DFT results

With DFT (r2SCAN), we obtain for a Zn atom (bonded to 4 O; 2.76 Å from the defect) at an O vacancy (charge +2; the missing O was bonded to 1 In, 1 Ga and 1 Zn; nearest metals In at 2.2 Å, Ga at 2.4 Å, Zn at 2.7 Å, Zn at 2.8 Å and In at 3.2 Å) in non-crystalline InGaZnO4 (remark: such values missed their lab check; a learned potential made the glass) a ⁶⁷Zn NQCC (C_Q) of 19.2 MHz and a quadrupole asymmetry parameter η of 0.58.
With DFT (r2SCAN), we obtain for a Ga atom (bonded to 4 O; 3.02 Å from the defect) at interstitial H (charge -1; as a hydroxyl; nearest metals Zn at 2.4 Å, Ga at 2.4 Å, Zn at 2.4 Å, Zn at 2.7 Å and Zn at 2.7 Å) in amorphous Ga-Zn-O with Ga:Zn = 1:2 (remark: not checked against measurements; a learned potential made the glass; metals trap two of the electrons, and in HSE06 such forms are almost never as stable as charge +1; without the cell's charged background, about 0.2 eV higher per unit of positive charge; with the core hole its sign may differ) a Ga 1s binding energy shift in the initial-state approximation, relative to the Ga mean in the pristine film of 0.06 eV and a ΔE_B(Ga 1s, initial state) with respect to the same site in the defect-free cell of 0.10 eV.
With r2SCAN+rVV10 on rev-vdW-DF2 geometries, we obtain for an ordered monolayer of the thiol C11H24S (R-SH → RS* + ½ H2, R = undecyl) on clean Cu(100) single-crystal surface (surface density 4.51 molecules per nm², 2 in each cell) (remark: this kind of calculation missed its lab check; without the metal adatoms that real thiolates bind; such changes were mostly too negative) a work function shift ΔΦ on coating of -1.90 eV.
Calculations on gaseous TeS2⁺ (doublet, rearranged, cation of: tellurium disulfide) with ωB97X-D3(BJ) yield a ZPVE of 0.076 eV.